DFT results

formula  symmetry  theory  heat of formation [eV atom⁻¹]
hexagonal Zr3MnGa3Ge2  P-62m, hexagonal  r²SCAN  -0.51
Rb3Mn2GeCl9  P-3m1  r²SCAN+U+rVV10  -1.77
monoclinic Ag2Pb2NpO6  C2/m, monoclinic  r²SCAN  -1.58
orthorhombic SrSnO3  Cmcm, orthorhombic  r²SCAN  -2.41
orthorhombic Au4In2SnBi  Fmmm, orthorhombic  r²SCAN  -0.12
hexagonal ZrPdZn4  P6/mmm, hexagonal  r²SCAN  -0.39
cubic Cr4RuIr  F-43m, cubic  r²SCAN  0.11
PN4H8I  P4/nbm  r²SCAN+rVV10  -0.46